Computed values

[PBE+D3(BJ)] Al3SSe2 in Cm, no. 8: volume = 23 Å³/atom